{"formula": "ordered Hf0.5Zr0.5O2", "sg": "Pc", "case": "point defect Au(Hf), polar orthorhombic phase, Hf and Zr in alternate (001) planes, charge -2, spin 1/2, about C1 symmetry, nucleus: Zr with 7 O at 2.05 to 2.23 Å, 3.44 Å from the atom with the most spin", "xc": "HSE06", "remark": "hardly checked against measurements for such a metal; the isotropic part is numerically unsure by about 3 MHz; the isotropic part lacks core polarization", "⁹¹Zr principal hyperfine coupling constant of smallest magnitude [MHz]": 2.29, "A(⁹¹Zr) principal value (middle in magnitude) [MHz]": 2.84, "A(⁹¹Zr) principal value (largest in magnitude) [MHz]": 3.30}